DFT results

r²SCAN+rVV10 run on K2Hg (space group P63/mmc), (11-20) surface finished: work function φ = 2.23 eV
DFT-HSE06 run on BaLa2O4 (space group Fd-3m) finished: computed E_gap = 4.83 eV
DFT-PBEsol run on hexagonal Zr2PbB2 (space group P-6m2) finished: weighted surface energy of the Wulff shape = 1.87 J/m2, fractional area of the dominant set of symmetry-equivalent faces on the Wulff polyhedron = 42 %, flatness of the Wulff construction = 1.14, crystal elongation from the Wulff construction = 1, sphericity of the Wulff shape = 0.95, formation energy E_f of 5 nm NPs = -0.556 eV per atom
G0W0@r²SCAN (with r²SCAN's spin-orbit coupling added) run on triclinic Zn2Sc3In5Sn2O18 (space group P-1) finished: computed minimum direct band gap (G0W0+SOC) = 3.85 eV, computed energy difference between the lowest direct and fundamental quasiparticle gaps (G₀W₀ including spin–orbit coupling) = 0.05 eV
DFT-HSE06 run on monoclinic TlScSiSeS3 (space group P21) finished: computed minimum direct band gap = 3.05 eV, computed energy gap including spin-orbit interaction = 2.80 eV
DFT-r2SCAN run on monoclinic LuCuI4 (space group Pc), (011)-oriented surface finished: surface energy γ = 0.09 J/m2
DFT-r2SCAN run on tetragonal Ba24Zr3TcO31F (space group P4mm) (remark: the magnetic order is undecided) finished: magnetic moment = 0.07 Bohr magnetons per atom
DFT-PBEsol run on cubic YPt4Zn (space group F-43m), (110)-oriented surface finished: surface energy γ = 1.62 J/m2
DFT-HSE06 run on Ag2CuPS4 (space group P-42m) finished: ΔHf = -0.26 eV per atom
DD-r²SCANH run on Al2SiO4F2 (space group Pnma) finished: smallest vertical gap relative to the band gap Eg, both from DD-r2SCANH = 0.00 eV
a learned potential, on a structure that the potential relaxed and DFT didn't run on tetragonal MoSiO5 (space group P4/n) finished: mean atomic volume of the structure optimised with a machine-learned potential and not with DFT = 11.85 Å^3/atom, energy of formation ΔEf from a machine-learned interatomic potential at the geometry optimized with that potential rather than DFT = -2.412 eV per atom, MLP-predicted formation energy with respect to competing phases for a structure relaxed by the MLP only, without DFT = 70 meV atom⁻¹
Boltzmann equation in r²SCAN run on Sr2LaW2N6 (space group I4/mmm), temperature: 300 finished: mean relative phonon linewidth at 300 K (BTE, r2SCAN) = 1.29 %, wave-like tunneling fraction of the lattice thermal conductivity at 300 K from the Boltzmann transport equation with r2SCAN = 2.48 %